Calculated properties

Crystal  Space group  System  Method  Remark  Result
monoclinic HfO2  -  C_O-C_O  HSE  a level of C_O–C_O may be missing  binding energy (positive if they attract) (C_O(+1) + C_O(+1) → C_O–C_O(+2)) 6.24 eV; binding energy (positive if they attract) (C_O(0) + C_O(+1) → C_O–C_O(+1)) 5.77 eV; binding energy (positive if they attract) (C_O(-1) + C_O(+1) → C_O–C_O(0)) 4.98 eV; binding energy (positive if they attract) (C_O(-2) + C_O(+1) → C_O–C_O(-1)) 3.81 eV; binding energy (positive if they attract) (C_O(-1) + C_O(-1) → C_O–C_O(-2)) 2.53 eV; binding energy (positive if they attract) (C_O(-2) + C_O(-2) → C_O–C_O(-4)) -1.09 eV
AlN  -  Mg_Al-B_Al  HSE  -  binding energy (positive if they attract) (B_Al(+1) + Mg_Al(0) → B_Al–Mg_Al(+1)) 0.50 eV; binding energy (positive if they attract) (B_Al(0) + Mg_Al(0) → B_Al–Mg_Al(0)) 0.81 eV; binding energy (positive if they attract) (B_Al(0) + Mg_Al(-1) → B_Al–Mg_Al(-1)) 0.12 eV
2H-WS2  P6_3/mmc  Ta_W-C_S  r²SCAN  -  binding energy (positive if they attract) (C_S(0) + Ta_W(-1) → C_S–Ta_W(-1)) -0.21 eV; binding energy (positive if they attract) (C_S(-1) + Ta_W(-1) → C_S–Ta_W(-2)) -0.77 eV
Si2N2O  Cmc2_1  H_i-V_O  PBE0  v_O–H_i(+3) is lower with its parts further apart  binding energy (positive if they attract) (v_O(+2) + H_i(+1) → v_O–H_i(+3)) -1.82 eV
α-quartz SiO2  P3221  C on O's site next to interstitial F  r²SCAN  C_O–F_i(+3) can rearrange into a lower defect; C_O–F_i(+3) may not be converged; C_O–F_i can rearrange into a lower defect; the host may rearrange around C_O–F_i(+3); F_i(+1) can rearrange into a lower defect; F_i can rearrange into a lower defect  binding energy (positive if they attract) (C_O(+2) + F_i(+1) → C_O–F_i(+3)) 4.30 eV
4H-SiC  -  Mg_Si-Mg_Si  HSE  Mg_Si–Mg_Si(-4) may not be converged; Mg_Si–Mg_Si can rearrange into a lower defect  binding energy (positive if they attract) (Fermi level at the conduction band's bottom) -1.96 eV
β-Ga2O3  C2/m  S_O-Mg_Ga  PBE0  Mg_Ga–S_O(+5) has rearranged away from the named sites; Mg_Ga–S_O(+5) may not be converged; S_O(+4) may not be converged; the host may rearrange around S_O(+4)  binding energy (positive if they attract) (Mg_Ga(+1) + S_O(+4) → Mg_Ga–S_O(+5)) 3.50 eV
BN  F-43m  V_B-Mg_B  PBE0  Mg_B–v_B(+1) can rearrange into a lower defect; the host may rearrange around Mg_B–v_B(+1); Mg_B–v_B can rearrange into a lower defect  binding energy (positive if they attract) (Mg_B(0) + v_B(+1) → Mg_B–v_B(+1)) 1.16 eV